Compound; System; Method; Remark; Result
Ru(0001), with a quarter layer of O in hcp hollows (2×2); "surface Ru atom (bonded to H and 9 Ru, and to Si of the adsorbate; 1.2 Å below the adsorbate-free surface's top heavy atom) beside reacted SiH3(NMe2) (split into C2H7NSi (on Ru) and 2 × H (on Ru)), coverage 0.99 per nm²"; PBEsol ΔSCF on r2SCAN+rVV10 geometries; "its lab check passed, but had no case like this; other products may be lower"; "core-level Ru 3d5/2 binding energy (from the Fermi level, calibrated to one measured line) 279.70 eV; core-level Ru 3d5/2 binding-energy shift (relative to the substrate's own line) -0.30 eV"
bare RuAl (110) substrate; "surface Ru atom (bonded to H, 6 Al and 4 Ru; level with the adsorbate-free surface's top heavy atom) beside reacted SiH2I2 (split into SiH (on Ru), H (on Ru), I (on Ru) and I (on Al and Ru)), coverage 1.00 per nm²"; PBEsol ΔSCF on r2SCAN+rVV10 geometries; "its lab check passed, but had no case like this; its calibration, in a metal, may not carry over; other products may be lower"; core-level Ru 3d5/2 binding energy (from the Fermi level, calibrated to one measured line) 278.59 eV
Ir(111)-(2×2) with 0.25 ML of O in fcc sites; Ru atom (bonded to H and 10 C) of intact adsorbed Ru(EtCp)2, coverage 0.98 per nm²; PBEsol ΔSCF on r2SCAN+rVV10 geometries; "its lab check passed, but had no case like this; partly dissociated, with a bond stretched by over 18%; its calibration, in a metal, may not carry over; less sure for a transition metal in a compound"; core-level Ru 3d5/2 binding energy (from the Fermi level, calibrated to one measured line) 280.56 eV